Calculated properties

compound & system & theory & remark & result \\
\hline
volume diffusion of hydrogen in iridium & - & r²SCAN & this method missed its lab check & Arrhenius activation energy for diffusion, including any point-defect formation term 0.30 eV \\
amorphous mixed oxide of indium, gallium and zinc in the atomic proportions 2:3:1 & Ga atom (bonded to 4 O; 3.54 Å from the defect) at an O vacancy with one H 3.0 Å away (charge -1; as H on metal; the missing O was bonded to 2 Ga and 1 Zn; the metals nearest to the vacant site are Zn at 1.8 Å, In at 2.0 Å, In at 2.5 Å, Ga at 3.3 Å and Ga at 3.5 Å) & r²SCAN & not checked against measurements; a learned potential made the glass; metals trap two of the electrons, and in HSE06 such forms are almost never as stable as charge +1; includes a lasting rearrangement of the glass; without the cell's charged background, about 0.2 eV higher per unit of positive charge; with the core hole its sign may differ & initial-state Ga 1s binding energy relative to the average for gallium in the defect-free film -0.36 eV; Ga 1s binding energy shift without final-state effects, relative to the same atom in the absence of the defect 0.22 eV \\
reconstructed a-SiO$_2$ surface with OH & recoil ejection of Si(OH) from the surface, Si(OH) with 3 Si-O bonds to the surface given a translational kick straight out along the normal, its Si starting 1.69 Å under the highest atom, in a 1.45 nm² cell at 0 K & HSE06 on r²SCAN geometries & not checked against measurements; a learned potential made the glass & rigid separation energy of neutral Si(OH) from the surface (no atoms relaxed) 15.56 eV \\
SiO$_2$ over Si$_3$N$_4$ & Si atom (bonded to 3 O at 1.63 to 1.65 Å and 1 Si at 2.43 Å; 1.4 Å from the defect's centre; 4.5 Å into the amorphous SiO2 from the interface) at an O vacancy (charge 0; 5.2 Å into the amorphous SiO2 from the interface) in a stack & r²SCAN ΔSCF on HSE06 geometries & atoms' shifts narrowly missed their lab check; one small model of the interface; the frozen core made Si's shifts 12% too large in test molecules & XPS binding-energy shift of Si 2p from the same atom's defect-free value -0.66 eV \\